1. 2H-tungsten diselenide, point defect Cuᵢ, using elemental reference phases for the atomic chemical potentials: rev-vdW-DF2 with HSE06 band edges (remark: a lower state may be missing; not checked against measurements) formation energy ΔE_f with the Fermi level at the center of the bandgap 1.52 eV, thermodynamically stable charge state at E_F = E_VBM + E_g/2 1 e
2. alpha-silicon nitride, point defect Auᵢ, using elemental reference phases for the atomic chemical potentials: HSE06 (remark: a lower state may be missing; not checked against measurements) formation energy ΔE_f with the Fermi level at the center of the bandgap 4.08 eV, thermodynamically stable charge state at E_F = E_VBM + E_g/2 1 e, defect formation energy ΔH_D,q (q = +1, E_F = E_V) 1.01 eV, defect formation energy ΔH_D,q (q = 0, E_F = E_V) 4.64 eV, defect formation energy ΔH_D,q (q = -1, E_F = E_V) 8.53 eV, defect formation energy ΔH_D,q (q = -3, E_F = E_V) 20.15 eV
3. rutile titania, point defect Zn_Ti, using elemental reference phases for the atomic chemical potentials: rev-vdW-DF2 with HSE06 band edges (remark: not checked against measurements) formation energy ΔE_f with the Fermi level at the center of the bandgap 6.04 eV, thermodynamically stable charge state at E_F = E_VBM + E_g/2 -2 e
4. w-aluminum nitride, point defect Co_Al, using elemental reference phases for the atomic chemical potentials: rev-vdW-DF2 with HSE06 band edges (remark: not checked against measurements) formation energy ΔE_f with the Fermi level at the center of the bandgap 4.92 eV, thermodynamically stable charge state at E_F = E_VBM + E_g/2 -1 e
5. polar orthorhombic zirconium dioxide, point defect Ga_Zr, using elemental reference phases for the atomic chemical potentials: r2SCAN with HSE06 band edges (remark: not checked against measurements) formation energy ΔE_f with the Fermi level at the center of the bandgap 6.16 eV, thermodynamically stable charge state at E_F = E_VBM + E_g/2 -1 e
6. α-quartz silicon dioxide, point defect Se_O, using elemental reference phases for the atomic chemical potentials: rev-vdW-DF2 with HSE06 band edges (remark: not converged with the cell's size; not checked against measurements) formation energy ΔE_f with the Fermi level at the center of the bandgap 4.93 eV, thermodynamically stable charge state at E_F = E_VBM + E_g/2 0.00 e
7. ferroelectric lithium tantalate in R3c, No. 161, point defect Sb_Li, using elemental reference phases for the atomic chemical potentials: r2SCAN with HSE06 band edges (remark: an unsure finite-size correction; not checked against measurements) formation energy ΔE_f with the Fermi level at the center of the bandgap 2.20 eV, thermodynamically stable charge state at E_F = E_VBM + E_g/2 4 e
8. zinc-blende silicon carbide, point defect Mgᵢ, using elemental reference phases for the atomic chemical potentials: rev-vdW-DF2 with HSE06 band edges (remark: a lower state may be missing; not checked against measurements) formation energy ΔE_f with the Fermi level at the center of the bandgap 4.71 eV, thermodynamically stable charge state at E_F = E_VBM + E_g/2 2 e
9. Al3 N4 Y1 in Cm, No. 8, point defect Ni_Al, atomically ordered alloy, substitution at the 2a Wyckoff site, 4 neighbouring N atoms, average site–N distance 1.96 Å, atoms exchanged with the pure elements: r2SCAN with HSE06 band edges (remark: not checked against measurements) formation energy ΔE_f with the Fermi level at the center of the bandgap 4.22 eV, thermodynamically stable charge state at E_F = E_VBM + E_g/2 -1 e
10. rhombohedral BTO, point defect Clᵢ, using elemental reference phases for the atomic chemical potentials: HSE06 (remark: a lower state may be missing; the guest may have taken a host atom's site; not checked against measurements) formation energy ΔE_f with the Fermi level at the center of the bandgap 3.64 eV, thermodynamically stable charge state at E_F = E_VBM + E_g/2 1 e, defect formation energy ΔH_D,q (q = +1, E_F = E_V) 1.50 eV, defect formation energy ΔH_D,q (q = -1, E_F = E_V) 7.13 eV
11. 3R-MoS2 in R3m, interstitial Fe, with the pure elements as reservoirs: rev-vdW-DF2 with HSE06 band edges (remark: a lower state may be missing; not checked against measurements) formation energy ΔE_f with the Fermi level at the center of the bandgap 1.60 eV, thermodynamically stable charge state at E_F = E_VBM + E_g/2 1 e
12. GeAsSe in Pnna, I on Se's site, with the pure elements as reservoirs: rev-vdW-DF2 with HSE06 band edges (remark: not checked against measurements) formation energy ΔE_f with the Fermi level at the center of the bandgap 0.80 eV, thermodynamically stable charge state at E_F = E_VBM + E_g/2 1 e
13. zincite (zinc(II) oxide), point defect Au_Zn, using elemental reference phases for the atomic chemical potentials: rev-vdW-DF2 with HSE06 band edges (remark: not checked against measurements) formation energy ΔE_f with the Fermi level at the center of the bandgap 4.88 eV, thermodynamically stable charge state at E_F = E_VBM + E_g/2 0.00 e
14. monoclinic gallium(III) oxide, point defect Coᵢ, using elemental reference phases for the atomic chemical potentials: HSE06 (remark: a lower state may be missing; a hybrid suits this metal reservoir poorly; not checked against measurements) formation energy ΔE_f with the Fermi level at the center of the bandgap 0.62 eV, thermodynamically stable charge state at E_F = E_VBM + E_g/2 2 e, defect formation energy ΔH_D,q (q = +4, E_F = E_V) -5.00 eV, defect formation energy ΔH_D,q (q = +3, E_F = E_V) -4.79 eV, defect formation energy ΔH_D,q (q = +2, E_F = E_V) -3.60 eV, defect formation energy ΔH_D,q (q = +1, E_F = E_V) -0.48 eV
15. alpha-gallium(III) nitride, point defect Agᵢ, using elemental reference phases for the atomic chemical potentials: r2SCAN with HSE06 band edges (remark: a lower state may be missing; not checked against measurements) formation energy ΔE_f with the Fermi level at the center of the bandgap 6.66 eV, thermodynamically stable charge state at E_F = E_VBM + E_g/2 1 e
16. B3 aluminum antimonide, point defect Tiᵢ, using elemental reference phases for the atomic chemical potentials: HSE06 (remark: a lower state may be missing; a hybrid suits this metal reservoir poorly; not checked against measurements) formation energy ΔE_f with the Fermi level at the center of the bandgap 0.87 eV, thermodynamically stable charge state at E_F = E_VBM + E_g/2 1 e, defect formation energy ΔH_D,q (q = +2, E_F = E_V) -0.26 eV, defect formation energy ΔH_D,q (q = +1, E_F = E_V) -0.01 eV, defect formation energy ΔH_D,q (q = 0, E_F = E_V) 1.64 eV
17. HfZrO₄ (HZO) in Cmmm, No. 65, point defect Hᵢ, using elemental reference phases for the atomic chemical potentials: rev-vdW-DF2 with HSE06 band edges (remark: a lower state may be missing; not checked against measurements) formation energy ΔE_f with the Fermi level at the center of the bandgap 0.04 eV, thermodynamically stable charge state at E_F = E_VBM + E_g/2 1 e
18. alpha-aluminum oxide in R-3c, No. 167, point defect Mn_Al, using elemental reference phases for the atomic chemical potentials: rev-vdW-DF2 with HSE06 band edges (remark: not checked against measurements) formation energy ΔE_f with the Fermi level at the center of the bandgap 4.17 eV, thermodynamically stable charge state at E_F = E_VBM + E_g/2 0.00 e
19. Al7 N8 Sc1 in Cm, No. 8, point defect Hᵢ, ordered alloy, chemical potentials referenced to the elemental phases: r2SCAN with HSE06 band edges (remark: a lower state may be missing; not checked against measurements) formation energy ΔE_f with the Fermi level at the center of the bandgap 0.85 eV, thermodynamically stable charge state at E_F = E_VBM + E_g/2 1 e
20. γ-indium monoselenide in R3m, No. 160, point defect O_Se, Wyckoff 3a site with 3 In neighbours, mean distance 2.65 Å, chemical potentials set to the elemental phases: rev-vdW-DF2 with HSE06 band edges (remark: not checked against measurements) formation energy ΔE_f with the Fermi level at the center of the bandgap -1.11 eV, thermodynamically stable charge state at E_F = E_VBM + E_g/2 0.00 e
21. PbZrO₃ (PZO) in Pbam, No. 55, point defect P_Zr, using elemental reference phases for the atomic chemical potentials: HSE06 (remark: a hybrid suits this metal reservoir poorly; not checked against measurements) formation energy ΔE_f with the Fermi level at the center of the bandgap 4.21 eV, thermodynamically stable charge state at E_F = E_VBM + E_g/2 1 e, defect formation energy ΔH_D,q (q = +1, E_F = E_V) 2.27 eV, defect formation energy ΔH_D,q (q = -1, E_F = E_V) 8.88 eV
22. 2H-MoTe2 in P63/mmc, interstitial P, with the pure elements as reservoirs: rev-vdW-DF2 with HSE06 band edges (remark: a lower state may be missing; not checked against measurements) formation energy ΔE_f with the Fermi level at the center of the bandgap 0.83 eV, thermodynamically stable charge state at E_F = E_VBM + E_g/2 1 e
23. diamond (carbon), point defect Al_C, using elemental reference phases for the atomic chemical potentials: HSE06 (remark: not checked against measurements) formation energy ΔE_f with the Fermi level at the center of the bandgap 6.38 eV, thermodynamically stable charge state at E_F = E_VBM + E_g/2 -1 e, defect formation energy ΔH_D,q (q = +1, E_F = E_V) 7.93 eV, defect formation energy ΔH_D,q (q = 0, E_F = E_V) 8.09 eV, defect formation energy ΔH_D,q (q = -1, E_F = E_V) 9.03 eV
24. rhombohedral germanium monotelluride, point defect S_Te, using elemental reference phases for the atomic chemical potentials: HSE06 (remark: not checked against measurements) formation energy ΔE_f with the Fermi level at the center of the bandgap -0.07 eV, thermodynamically stable charge state at E_F = E_VBM + E_g/2 0.00 e, defect formation energy ΔH_D,q (q = 0, E_F = E_V) -0.07 eV
25. Ge1 Si3 in P-4m2, No. 115, point defect Re_Si, ordered alloy, Wyckoff 1c, site coordination 4 Si, d_avg = 2.36 Å, all Δμ = 0 vs. the pure elements: r2SCAN with HSE06 band edges (remark: not checked against measurements) formation energy ΔE_f with the Fermi level at the center of the bandgap 2.55 eV, thermodynamically stable charge state at E_F = E_VBM + E_g/2 -1 e
26. c-boron arsenide, point defect Si_B, using elemental reference phases for the atomic chemical potentials: HSE06 (remark: not checked against measurements) formation energy ΔE_f with the Fermi level at the center of the bandgap 1.63 eV, thermodynamically stable charge state at E_F = E_VBM + E_g/2 1 e, defect formation energy ΔH_D,q (q = +1, E_F = E_V) 0.71 eV
27. bixbyite In2O3 in Ia-3, interstitial Au, with the pure elements as reservoirs: rev-vdW-DF2 with HSE06 band edges (remark: a lower state may be missing; not checked against measurements) formation energy ΔE_f with the Fermi level at the center of the bandgap 3.23 eV, thermodynamically stable charge state at E_F = E_VBM + E_g/2 1 e
28. zinc-blende AlAs in F-43m, Ni on Al's site, with the pure elements as reservoirs: HSE06 (remark: a hybrid suits this metal reservoir poorly; not checked against measurements) formation energy ΔE_f with the Fermi level at the center of the bandgap 1.62 eV, thermodynamically stable charge state at E_F = E_VBM + E_g/2 -1 e, defect formation energy ΔH_D,q (q = 0, E_F = E_V) 2.13 eV, defect formation energy ΔH_D,q (q = -1, E_F = E_V) 2.67 eV, defect formation energy ΔH_D,q (q = -2, E_F = E_V) 4.63 eV
29. HfSiO₄ (hafnium orthosilicate) in I4₁/amd, No. 141, point defect Cᵢ, using elemental reference phases for the atomic chemical potentials: r2SCAN with HSE06 band edges (remark: a lower state may be missing; not checked against measurements) formation energy ΔE_f with the Fermi level at the center of the bandgap 7.06 eV, thermodynamically stable charge state at E_F = E_VBM + E_g/2 0.00 e
30. Pb2ZrTiO6 in R3m, interstitial As, with the pure elements as reservoirs: rev-vdW-DF2 with HSE06 band edges (remark: a lower state may be missing; not checked against measurements) formation energy ΔE_f with the Fermi level at the center of the bandgap 3.16 eV, thermodynamically stable charge state at E_F = E_VBM + E_g/2 3 e
31. GaAl7N8 in Cm, P on Ga's site, an ordered alloy, with the pure elements as reservoirs: r2SCAN with HSE06 band edges (remark: not checked against measurements) formation energy ΔE_f with the Fermi level at the center of the bandgap 1.27 eV, thermodynamically stable charge state at E_F = E_VBM + E_g/2 2 e
32. rutile SnO2 in P42/mnm, interstitial Ni, with the pure elements as reservoirs: r2SCAN with HSE06 band edges (remark: a lower state may be missing; not checked against measurements) formation energy ΔE_f with the Fermi level at the center of the bandgap -0.58 eV, thermodynamically stable charge state at E_F = E_VBM + E_g/2 2 e